Simulation summary

Sr2Ir3O8 in No. 12 by DFT (r2SCAN) -> net magnetic moment 0.0 μB/atom
LaPd2P2 in No. 139 by DFT (r2SCAN) -> net magnetic moment 0.0 μB/atom
BaZn2O3 in No. 71 by r2SCAN+rVV10 -> net magnetic moment 0.0 μB/atom
Cs8K8Pb15OsCl48 in No. 1 by DFT (r2SCAN) -> net magnetic moment 0.0 μB/atom
NiIrSi in No. 216 by OFR2 -> net magnetic moment 0.0 μB/atom
ZnHf3N2 in No. 194 by DFT (r2SCAN) -> net magnetic moment 0.0 μB/atom
LiVMoO6 in No. 11 by hybrid DFT (HSE06) -> net magnetic moment 0.0 μB/atom
LaGdN2 in No. 166 by r2SCAN+rVV10 (remark: the magnetic order is undecided) -> net magnetic moment 1.8 μB/atom